First-principles data

Crystal & Symmetry & System & Method & Remark & Result \\
\hline
amorphous In-Zn oxide (In:Zn = 2:1) & - & In atom (bonded to 5 O; 3.39 Å from the defect) at interstitial H (charge +1; as a hydroxyl; nearest metals Zn at 2.3 Å, In at 2.6 Å, In at 2.6 Å, Zn at 2.6 Å and In at 2.9 Å) & r²SCAN & such values missed their lab check, which had only other elements; a learned potential made the glass & ¹¹⁵In C_Q -87 MHz; asymmetry parameter of the nuclear quadrupole interaction 0.54 \\
product complex of the gas-phase protolysis RuCp2 + HI → RuCpI + CpH & - & singlet spin state & ωB97M-V//ωB97X-D3(BJ) & not checked against measurements & H(298 K) − ΣH(free reactants, 298 K) 21.9 kJ mol⁻¹ \\
the reaction cyclo[C(CHCH)CHCHCHCHCH]* → cyclo[C(CHCH)CCHCHCHCH]* + H* on Mo(321) & - & - & r2SCAN+rVV10//rev-vdW-DF2 & the same calculation in rev-vdW-DF2 missed its lab check & energy barrier for the surface reaction from the adsorbed initial state 0.84 eV \\
free-standing Hf0.5Zr0.5O2 slab (parent phase: polar orthorhombic Pca21, orientation: (101), cation layers: 4) & - & polar axis along c, alternating Hf and Zr planes, clean surfaces & r2SCAN+rVV10 & the same calculation in HSE06 missed its lab check; the k-mesh can miss a band edge & ionization energy from the bulk VBM at the positive polar surface 5.92 eV; bulk-referenced ionization potential of the negatively polarized surface 6.86 eV \\
dissociation of adsorbed SiHF3 into SiHF2* and F* on Si-terminated C54 TiSi2(111) & - & - & r2SCAN+rVV10//rev-vdW-DF2 & not checked against measurements; a pose with a barely broken bond is lower & Δ_rE for separately adsorbed species 0.15 eV \\
Hf0.5Zr0.5O2 in the polar orthorhombic Pca2_1 structure with Gd replacing 6.25% and Ge replacing 3.12% of the cations, charge-balanced by vacancies on 1.56% of the O sites & - & 0 GPa, one Zr15Hf14Gd2GeO63 quasirandom supercell, spatially uniform +P to −P switching, cross-plane oxygen motion through Pbcm & HSE06 on r2SCAN+rVV10 geometries & not checked against measurements & activation barrier for ferroelectric switching 168.3 meV per formula unit \\
CH4 adsorbed on Al-terminated Al3Ti(110) & - & - & RPBE//rev-vdW-DF2 & the same calculation in rev-vdW-DF2 missed its lab check & adsorbate binding energy (negative = attractive) 0.05 eV \\
SrTiO3/BaZrO3 superlattice (perovskite structure, (001) orientation) & - & 3 and 1 cation planes in turn, stress-free, space group Pc, pseudocubic axes a ≤ b & r2SCAN+rVV10 & not checked against measurements; the cell is polar, so this may be a frozen ferroelectric's response; omits the quantum motion that keeps real SrTiO3 non-polar & ionic polarization calculated from formal charges 18.5 μC/cm2 \\
Pt9Sc5Si7 & P-6 & cell and coordinates from the r²SCAN meta-GGA & LAK & - & ballistic conductance per unit area across the (0001) plane 0.147 ×10¹⁵ S/m²; ballistic conductance per unit area across the (10-10) plane 0.0869 ×10¹⁵ S/m²; ballistic conductance per unit area across the (11-20) plane 0.0873 ×10¹⁵ S/m²; ballistic conductance per unit area across the (10-11) plane 0.139 ×10¹⁵ S/m² \\
monoclinic HfO2 & - & Mo_i, N↑ − N↓ equivalent to 1 μB at q = +3 and 2 μB at q = +2, higher-lying local minimum at q = +2 & HISS & a lower electronic state was found; the host also self-traps holes; such values missed their lab check & vertical emission energy for radiative hole capture at charge state +2 2.17 eV; E_abs for hole photoemission to the valence band from q = +3 (vertical) 5.19 eV \\
amorphous In-Ga-Zn-O (In:Ga:Zn = 1:3:2) & - & O atom (bonded to 1 In, 1 Ga and 2 Zn; to 1 In, 1 Ga and 1 Zn without the defect; 2.80 Å from the defect) at interstitial H (charge -1; as H on metal; nearest metals Zn at 1.6 Å, Ga at 1.8 Å, Zn at 2.8 Å, Zn at 2.9 Å and Ga at 2.9 Å) & r²SCAN & not checked against measurements; a learned potential made the glass; usually not the lowest form at this charge; without the cell's charged background, about 0.2 eV higher per unit of positive charge; with the core hole its sign may differ & initial-state contribution to the O 1s binding energy shift from the average over O atoms in the defect-free film -0.06 eV; O 1s binding energy shift in the initial-state approximation, relative to the same atom without the defect 0.06 eV \\
gas-phase reaction GeMe3(NHEt) → GeMe3(NH2) + C2H4 & - & - & ωB97M(2)//PBE0-D3(BJ) & not checked against measurements & ΔH_rxn at 298 K 67.3 kJ mol⁻¹ \\
beryllium- and tin-codoped wurtzite GaN, with 12.5% and 12.5% of cation sites occupied, respectively & - & fully relaxed, single Ga36Be6Sn6N48 SQS & HSE & this method missed its lab check & theoretical E_gap (counting any defect levels) 2.39 eV \\
net deposition reaction WCl6 (g) + 5 SiH2I2 (g) -> WSi2 (s) + 3 SiCl2 (g) + 10 HI (g) & - & - & rev-vdW-DF2 & this method missed its lab check, putting depositions too far uphill & reaction energy from total electronic energies 6.00 eV; Gibbs free energy of reaction at 200 °C and 1 bar partial pressure of each gas 0.90 eV; Gibbs free energy of reaction at 300 °C and 1 bar partial pressure of each gas -0.04 eV; Gibbs free energy of reaction at 400 °C and 1 bar partial pressure of each gas -0.98 eV \\
surface-bound CHC on the mixed Al/Ir-terminated (110) plane of IrAl & - & surface cell area 1.02 nm² & rev-vdW-DF2 & - & work function of the adsorbate-covered surface at 3.9 per nm² 4.18 eV; Bader net charge per adsorbed species (mean) at 3.9/nm² -1.13 e; work function of the adsorbate-covered surface at 4.9 per nm² 4.05 eV; Bader net charge per adsorbed species (mean) at 4.9/nm² -1.05 e; work function of the adsorbate-covered surface at 5.9 per nm² 3.89 eV; Bader net charge per adsorbed species (mean) at 5.9/nm² -1.00 e \\
gas-phase dissociative electron attachment e⁻ + BH(NHMe)2 → BH(NHMe) + NHMe⁻ & - & - & CCSD(T)//ωB97X-D3(BJ) & not checked against measurements & thermodynamic energy threshold E_thr at 0 K 4.80 eV \\